DFT results

Formula & Space group & Case & Method & Remark & Result \\
\hline
monoclinic hafnium zirconium vanadium sulfide (HfZrV$_2$S$_8$) & #12 & - & rVV10 & - & lowest optical phonon at the zone centre (negative if imaginary) -94.67 cm⁻¹ \\
Sr2Sn & - & (001) film, about 10 Å thick, with Ca for the outermost Sr & HSE06 & - & calculated smallest direct gap 0.597 eV \\
tetragonal Mg-La-Pd-Al compound MgLaPd$_2$Al(1 0 0) surface & #129 & d$_{slab}$ = 12.8 Å & WC & doubtful: it includes the strain energy of another functional's geometry & surface energy 1.20 J/m² \\
orthorhombic hafnium cadmium silicide (Hf$_5$CdSi$_4$) & #74 & long dopant–dopant distance & HSE06 & - & density of states within about 0.4 eV of the Fermi level 0.406 states/eV per atom \\